DFT results

Q: What does r2SCAN give for YNbRh2Bi2 [Pmn2_1] (T = 300 K)?
A: The 50% thermal conductivity accumulation frequency is 45 cm-1 and the 90% thermal conductivity accumulation frequency is 85 cm-1.